Crystal  Symmetry  Case  Theory  Average nearest-neighbor distance ⟨dNN⟩ [angstrom]  Slab thickness d between the centres of the outermost atoms [angstrom]  Closest atom–atom distance [angstrom]
(001) MnP-type platinum silicide surface  -  film 12.0 angstroms in thickness  DFT (PBE)  2.420  10.95  2.382
(11-20) ZrWC2 surface  P-6m2, hexagonal  film 7.6 angstroms in thickness  DFT (PBEsol)  2.109  6.364  1.980
(311) Al2Ru surface  Fm-3m, cubic  film 12.2 angstroms in thickness  DFT-LDA  2.430  10.87  2.349
Ta3CN2  Amm2  (010) surface, 9.2 Å film  DFT (PBEsol)  2.047  8.186  1.981